DFT results

With HSE06-D3(BJ)//r2SCAN+rVV10 with a ωB97M-V cluster correction, we obtain for the etch step (*O)Si(OH)3 + H2O(g) → *OH + Si(OH)4(g) (H2O breaking the last Si-O back bond; once the site has reacted with 2 H2O) on hydroxylated (101) face of α-cristobalite (SiO2) bearing 4.9 Q³ silanols per nm² (in-plane cell area of 1.63 nm²) (remark: r2SCAN+rVV10 missed its lab check on barriers; a higher saddle may lie on the way) a reaction barrier measured from the adsorbed initial state of 1.75 eV, a ΔE‡ measured from the separated reactants of 1.01 eV and a reverse activation barrier with respect to the adsorbed final state of 1.31 eV.